{"formula": "BaCu(SeO3)2", "sg": "Pmn21", "xc": "r²SCAN shifted to the HSE06 gap", "refractive index along the a axis at 589 nm": 1.87, "refractive index n along [010] at λ = 589 nm": 1.83, "n_c(589 nm)": 1.85}
{"formula": "monoclinic Lu6Si4O17", "sg": "P2/c, #13", "xc": "r²SCAN shifted to the HSE06 gap", "n(589 nm) nearly ⊥ bc": 1.78, "refractive index n along [010] at λ = 589 nm": 1.79, "refractive index at 589 nm at 10° to the c axis": 1.80}
{"formula": "monoclinic Cs2Be2O3", "sg": "P21/c, #14", "xc": "r²SCAN shifted to the HSE06 gap", "index of refraction at 11° to the a-axis for a wavelength of 589 nm": 1.62, "refractive index n along [010] at λ = 589 nm": 1.64, "refractive index at 589 nm at 14° to the c axis": 1.65}
{"formula": "trigonal Ba3Bi2", "sg": "P-3m1, #164", "xc": "r²SCAN+rVV10 shifted to the HSE06 gap", "index of refraction at 589 nm for light polarized perpendicular to the c-axis": 3.73, "n_c(589 nm)": 3.26}
{"formula": "alpha-Na2S2", "xc": "r²SCAN shifted to the HSE06 gap", "index of refraction at 589 nm for light polarized perpendicular to the c-axis": 1.79, "n_c(589 nm)": 2.26}
{"formula": "tetragonal KCd2GaO4", "sg": "I-42m, #121", "xc": "r²SCAN shifted to the HSE06 gap", "index of refraction at 589 nm for light polarized perpendicular to the c-axis": 2.05, "n_c(589 nm)": 2.02}
{"formula": "KPbAsCl6", "sg": "P312", "xc": "r²SCAN+rVV10 shifted to the HSE06 gap", "index of refraction at 589 nm for light polarized perpendicular to the c-axis": 2.06, "n_c(589 nm)": 2.01}
{"formula": "monoclinic C9H14ClNO6", "sg": "C2/c, #15", "xc": "r²SCAN+rVV10 shifted to the HSE06 gap", "index of refraction at 44° to the a-axis for a wavelength of 589 nm": 1.52, "refractive index n along [010] at λ = 589 nm": 1.83, "refractive index at 589 nm at 32° to the c axis": 1.86}